Simulation summary

Task: estimate the an optimally tuned hybrid (PBE-based, with a spin-orbit correction) result for the cesium copper selenide CsCuSe (Pmma).
Answer: theoretical direct–fundamental bandgap difference (optimally tuned hybrid functional) 0.02 eV

Task: estimate the an optimally tuned hybrid (PBE-based, with a spin-orbit correction) result for the magnesium zinc tin oxide MgZnSnO₄ (Imma).
Answer: theoretical direct–fundamental bandgap difference (optimally tuned hybrid functional) 0.00 eV